Computed values

Q: What does hybrid DFT (HSE06) give for Co4FeRu3 intermetallic (Im-3m)?
A: The lowest zone-center optical phonon frequency (negative if imaginary) is 139.1 cm^-1.

Q: What does OFR2 give for Ba2ScSnO6 (barium scandium tin oxide) (Fm-3m)?
A: The DOS within ~0.2 eV of E_F is 0.790 states/eV per atom.

Task: estimate the DFT (PBEsol) result for yttrium fluorosulfide (Pnma) ((001)-plane biaxial strain: -2%).
Answer: computed electronic band gap 2.92 eV

Q: What does DFT (r2SCAN) give for LiNaTeO4 (I-4) (uniaxial strain ∥ [110]: +1.6%)?
A: The lowest zone-center optical phonon frequency (negative if imaginary) is 143.0 cm^-1.

Q: What does GW (G₀W₀@HSE06) give for B4P3N (Imm2) ((010)-plane biaxial strain: +1%)?
A: The computed minimum direct energy gap is 1.491 eV.

Q: What does DFT (PBEsol) give for In2CdS2Se2 (C2)?
A: The ΔH_f is -0.57 eV atom⁻¹.

Task: estimate the CHGNet 0.3.0 (machine-learned potential) result for CoPd3 intermetallic (P4/mmm) ((001)-plane biaxial strain: +2%).
Answer: elastic strain energy 2.631 meV/atom and mean biaxial stress (tension positive) 1.425 GPa

Q: What does DFT (r2SCAN) give for BaRuFeS6 (P-6m2) (remark: without LO-TO splitting)?
A: The highest phonon wavenumber at q = 0 (without LO–TO splitting) is 421 cm^-1.

Task: estimate the DFT (r2SCAN) result for LiAgCu intermetallic (P3m1) (lattice fixed to that of PdAgCu).
Answer: nearest-neighbor distance averaged over all atoms 2.656 Å and average distance from the Li site to its 12 nearest neighbors 2.738 Å

Task: estimate the PET-MAD-S 1.6+D3(BJ) (machine-learned potential) result for InGaAt6 (C2).
Answer: modulus of rigidity (Hill average) 9.75 GPa, Young's modulus (Voigt–Reuss–Hill average) 25.01 GPa, maximum phonon frequency at Γ (simulation cell) 161.8 cm^-1 and Poisson's ratio from the Hill-averaged bulk and shear moduli 0.282

Q: What does PET-OMAD-S (machine-learned potential) give for CdZn3Pb2O8 (cadmium zinc lead oxide) (R-3m)?
A: The cell volume per atom is 12.8 Å³/atom.

Task: estimate the DFT (PBEsol) result for BaPdZn2Si (barium palladium zinc silicide) (I4mm).
Answer: DOS within ~0.2 eV of E_F 0.463 states/eV per atom

Q: What does hybrid DFT (HSE06) give for lithium orthoniobate (I4/mmm) ((110)-plane biaxial strain: +1.5%)?
A: The computed minimum direct energy gap is 2.730 eV, the elastic strain energy is 2.918 meV/atom and the mean biaxial stress (tension positive) is 3.424 GPa.

Task: estimate the DFT (r2SCAN) result for Pd2Al intermetallic (I4/mmm) (remark: doubtful).
Answer: mean Fermi speed 8.125 10⁵ m/s

Task: estimate the hybrid DFT (HSE06) result for SrIrGe3 (strontium iridium germanide) (I4mm) (remark: without LO-TO splitting).
Answer: highest phonon wavenumber at q = 0 (without LO–TO splitting) 242 cm^-1

Task: estimate the DD-r2SCANH result for Zn3CdS3Te (P3m1) (uniaxial strain ∥ [1-100]: +0.75%).
Answer: computed minimum direct energy gap 1.549 eV

Q: What does hybrid DFT (HSE06) give for Ga2InAlN3As (Cm) (remark: doubtful)?
A: The ΔH_f is -0.35 eV atom⁻¹.

Task: estimate the SevenNet-0 (machine-learned potential) result for K3LuTa2O8 (P-3m1).
Answer: lowest zone-center optical phonon frequency (negative if imaginary) -48.98 cm^-1

Task: estimate the PET-OMAD-S (machine-learned potential) result for In2Ga2AlP5 (indium gallium aluminum phosphide) (R3m) (remark: without LO-TO splitting).
Answer: highest phonon wavenumber at q = 0 (without LO–TO splitting) 433 cm^-1

Q: What does DFT (PBEsol) give for In3Al2GaSb6 (indium aluminum gallium antimonide) (P31m) ((0001)-plane biaxial strain: +0.75%)?
A: The cell volume per atom is 32.0 Å³/atom.

Q: What does BEEF-vdW give for In4Cu2SbPTe4 (C222)?
A: The cell volume per atom is 32.0 Å³/atom.

Task: estimate the hybrid DFT (HSE06) result for β-lead(II) oxide (Pbcm).
Answer: computed electronic band gap 2.95 eV
In experiments on it, the band gap is 2.7 eV (β-PbO massicot, orthorhombic).

Task: estimate the DFT (PBEsol) result for SnGe2Si5 (I-42m) (remark: without LO-TO splitting).
Answer: highest phonon wavenumber at q = 0 (without LO–TO splitting) 477 cm^-1

Task: estimate the hybrid DFT (HSE06) result for Mg2Cd3Se2Te3 (R3m).
Answer: computed electronic band gap 1.37 eV

Task: estimate the DFT (LDA) result for FeIrRhGe (iron iridium rhodium germanide) (F-43m).
Answer: total magnetic moment per atom 0.89 μB per atom

Task: estimate the DFT (PBEsol) result for In3AlN4 (indium aluminum nitride) (R3m) (remark: doubtful: the gap is so narrow that the bands may be crossed or inverted).
Answer: computed electronic band gap 0.09 eV

Q: What does r2SCAN+SOC give for Na3LuF6 (sodium lutetium fluoride) (R3)?
A: The cell volume per atom is 14.1 Å³/atom.

Task: estimate the hybrid DFT (HSE06) result for Sc2HgSe2Te2 (C2) ((001)-plane biaxial strain: -1.5%).
Answer: computed minimum direct energy gap 1.996 eV

Task: estimate the DFT (r2SCAN) result for Cs2AuH5 (cesium gold hydride) (I4mm).
Answer: computed minimum direct energy gap 1.635 eV

Q: What does r2SCAN+SOC give for HfNb3AuIn intermetallic (P1) (remark: doubtful: it includes the strain energy of another functional's geometry)?
A: The ΔH_f is -0.18 eV atom⁻¹.

Task: estimate the hybrid DFT (HSE06) result for Hg4PbSeTe4 (R3m).
Answer: computed minimum direct energy gap 0.342 eV

Q: What does DFT (LDA) give for KCu4P3 (potassium copper phosphide) (R-3m)?
A: The ΔH_f is -0.06 eV atom⁻¹.